Computed values

Compound  Case  Method  Remark  Result
a-SiO2 (4.1 OH/nm²)  reaction O-H* + Hf(MeCp)2Me(OMe) → O-Hf(MeCp)2(OMe)* + CH4 (Hf(MeCp)2Me(OMe) = methoxo(methyl)bis(methylcyclopentadienyl)hafnium) at a full inhibitor layer of butylphosphonic acid (bound by BuPO3H2 + OH* → PC4H10O3* + H2O; 3.4 per nm²), less one molecule per cell,, in-plane cell area 1.45 nm²  ωB97M-V//r2SCAN+rVV10  not checked against measurements; a spectator ligand has slipped on or left its metal; one patch of a glass that a learned potential made; the slab has a lower form  apparent barrier (transition state vs. separated reactants) 0.58 eV; activation barrier from the adsorbed state 1.59 eV; transition-state destabilization by the inhibitor (positive if raised), inhibited minus uninhibited surface at their respective best sites 1.19 eV; ΔE_r for forming the adsorbed products from the non-interacting reactants -1.13 eV; reaction energy from the separated reactants to the separated products -1.19 eV
clean (0001) surface of ruthenium  reaction Ru(EtCp)(dmpd) → C14H19Ru* + H* (by C-H scission; Ru(EtCp)(dmpd) = (2,4-dimethylpentadienyl)(ethylcyclopentadienyl)ruthenium) at a full inhibitor layer of acetylacetone (enol) (bound by Hacac → C5H7O2* + ½ H2; 2.5 per nm²), less one molecule per cell,, in-plane cell area 1.57 nm²  rev-vdW-DF2//r2SCAN+rVV10  not checked against measurements  apparent barrier (transition state vs. separated reactants) -0.20 eV; activation barrier from the adsorbed state 0.68 eV; transition-state destabilization by the inhibitor (positive if raised), inhibited minus uninhibited surface at their respective best sites 0.96 eV; ΔE_r for forming the adsorbed products from the non-interacting reactants -1.06 eV